α-Al2O3 (R-3c), Ca on Al's site next to F on O's site, charge +2, spin 1, about C1 symmetry, nucleus: Al with 6 O at 1.80 to 2.15 Å, 2.15 Å from the atom with the most spin
functional: DD-PBE0 on HSE06 geometries
quadrupole coupling constant C_Q(²⁷Al): -7.01 MHz
atomic spin population (Voronoi partitioning): -0.008 electrons

wurtzite AlN (P63mc), Ge on Al's site next to a vacancy of Al, charge -1, spin 1/2, about Cs symmetry, nucleus: Al with 4 N at 1.89 to 1.91 Å, 2.79 Å from the atom with the most spin
functional: r²SCAN on HSE06 geometries
quadrupole coupling constant C_Q(²⁷Al): 2.63 MHz
atomic spin population (Voronoi partitioning): -0.002 electrons